{"compound": "AlN", "system": "Ge_{i} migration, net charge +4", "method": "CCSD(T) embedded in RPA+", "remark": "In r2SCAN a form with the displaced host atom further from the guest, or the host further rearranged, lies up to 0.5 eV below the lowest compact form; this method missed its lab check", "migration barrier (within the (0 0 1) plane) [eV]": 2.65}
{"compound": "NaCl", "system": "migration of the sodium vacancy, singly negative", "method": "RPA+ on r2SCAN's orbitals", "migration barrier (one hop, over the shortest distance, 3.97 Å) [eV]": 0.67}
{"compound": "YOF", "system": "C migration by the interstitial mechanism, rhombohedral, charge -2", "method": "RPA+ on HSE06's orbitals", "remark": "At the highest saddle the closed shell isn't the lowest electronic state; this method missed its lab check", "migration barrier (within the (0 0 1) plane) [eV]": 2.56}
{"compound": "KCaP3O9", "space_group": "P-6c2, no. 188", "system": "K_{i} migration, ion charge: 1, path: the easiest", "method": "r2SCAN on a learned potential's paths", "migration barrier [eV]": 1.09}
{"compound": "C", "space_group": "Fd-3m, no. 227", "system": "Au_{i} migration, diamond-cubic, singly positive", "method": "HSE06", "migration barrier (in all three dimensions) [eV]": 5.07}
{"compound": "zinc blende BeS", "space_group": "F-43m, no. 216", "system": "Be_{i} migration, ion charge: 2, path: the easiest", "method": "HSE06 on a learned potential's paths", "migration barrier [eV]": 0.78}
{"compound": "Si2N2O", "system": "Cu_{i} migration, orthorhombic, singly positive", "method": "RPA+ on HSE06's orbitals", "remark": "this method missed its lab check", "migration barrier (along [0 0 1]) [eV]": 0.31}
{"compound": "MgO", "system": "H_{i} migration, singly positive", "method": "CCSD(T) embedded in RPA+", "remark": "this method missed its lab check", "migration barrier (in all three dimensions) [eV]": 0.43}
{"compound": "TiO2", "system": "B_{i} migration, anatase, triply positive", "method": "RPA+ on HSE06's orbitals", "remark": "this method missed its lab check", "migration barrier (in all three dimensions) [eV]": 1.19}
{"compound": "LaAlO3", "system": "F_{i} migration, rhombohedral, singly negative", "method": "RPA+ on r2SCAN's orbitals", "remark": "this method missed its lab check", "migration barrier (in all three dimensions) [eV]": 0.93}
{"compound": "zinc blende BeSe", "space_group": "F-43m, no. 216", "system": "migration of the beryllium vacancy, ion charge: 2, path: the easiest", "method": "r2SCAN on a learned potential's paths", "migration barrier [eV]": 1.67}
{"compound": "MoS2", "system": "Ag migration by the interstitial mechanism, bulk 2H, charge +1", "method": "r2SCAN", "remark": "this method missed its lab check", "migration barrier (within the (0 0 1) plane) [eV]": 0.49}
{"compound": "ZnS", "system": "Be_{i} migration, zinc-blende, doubly positive", "method": "HSE06", "remark": "this method missed its lab check", "migration barrier (in all three dimensions) [eV]": 1.39}
{"compound": "InP", "system": "Si migration by the interstitial mechanism, zinc-blende, charge +2", "method": "RPA+ on r2SCAN's orbitals", "migration barrier (in all three dimensions) [eV]": 1.14}
{"compound": "TiSi2", "space_group": "Fddd, no. 70", "system": "F_{i} migration, C54", "method": "r2SCAN", "migration barrier (along [3 0 -1]) [eV]": 0.33, "upper bound on the migration barrier (within the (0 1 0) plane) [eV]": 0.48, "upper bound on the migration barrier (in all three dimensions) [eV]": 0.57}
{"compound": "La2O3", "system": "O migration by the vacancy mechanism, hexagonal, charge +2", "method": "CCSD(T) embedded in RPA+", "remark": "not checked against measurements", "migration barrier (one hop, over the shortest distance, 2.89 Å) [eV]": 0.81}
{"compound": "HfO2", "space_group": "Pca21, no. 29", "system": "Li_{i} migration, polar orthorhombic, singly positive", "method": "HSE06", "migration barrier (along [0 0 1]) [eV]": 1.17}
{"compound": "In2O3", "system": "migration of the indium vacancy, bixbyite, triply negative", "method": "HSE06", "remark": "not checked against measurements", "migration barrier (one hop, over the second shortest distance, 3.37 Å) [eV]": 2.07}
{"compound": "ZnSe", "system": "Hf migration by the interstitial mechanism, zinc-blende, charge +2", "method": "RPA+ on HSE06's orbitals", "remark": "this method missed its lab check", "migration barrier (in all three dimensions) [eV]": 0.66}
{"compound": "CuZrTiSe4", "space_group": "Imma, no. 74", "system": "migration of the copper vacancy, path: the easiest", "method": "r2SCAN on a learned potential's paths", "migration barrier [eV]": 0.64}
{"compound": "GaP", "system": "interstitial vanadium diffusion, doubly positive, unpaired electrons: 3", "method": "RPA+ on HSE06's orbitals", "migration barrier (in all three dimensions) [eV]": 1.66}
{"compound": "ZrSiO4", "space_group": "I41/amd", "system": "Pt migration by the interstitial mechanism, zircon-type, charge 0", "method": "HSE06", "migration barrier (along [0 0 1]) [eV]": 0.71}
{"compound": "CaF2", "space_group": "Fm-3m, no. 225", "system": "Ni_{i} migration, fluorite-type, doubly positive, unpaired electrons: 2", "method": "r2SCAN", "migration barrier (in all three dimensions) [eV]": 2.10}
{"compound": "ZnO", "system": "Zn migration by the vacancy mechanism, wurtzite, charge -2", "method": "RPA+ on r2SCAN's orbitals", "remark": "not checked against measurements", "migration barrier (one hop, over the second shortest distance, 3.24 Å) [eV]": 1.05}